the hydrogen interstitial (H_i) in the vicinity of the monolayer MoS2/a-Al2O3 interface (0.4 Å into monolayer MoS2 from interface 2, bonded to 1 O in charge state +1 and to 1 Al in charge state -1) was studied in HSE06+D3(BJ) (remark: one site in one model; a metastable level; not converged with the cell's size; its depth differs with its charge; this method missed its lab check; includes rebonding), where its vertical 0 → -1 transition level above the valence band maximum of monolayer MoS2 equals 2.10 eV, its relaxation energy after the vertical transition from charge 0 to -1 equals 1.62 eV and its mass-weighted atomic displacement on charge capture or emission, ΔQ (0/-1) equals 11.0 amu^½ Å.